Calculated properties

Crystal	Symmetry	Case	Method	Result
tetragonal ZnPd3Sr2Ge4	P-4m2, tetragonal	-1% uniaxial deformation along [001]	WC	N(E) within ~0.2 eV of EF 0.441 states/eV per atom
tetragonal Ni2Pt2Fe3Mn3	P4mm, tetragonal	-	DFT (LDA)	N(E) within ~0.2 eV of EF 1.083 states/eV per atom; spin polarization near the Fermi level -10.95 %; maximum spin magnetic moment on a single atom 3.241 Bohr magnetons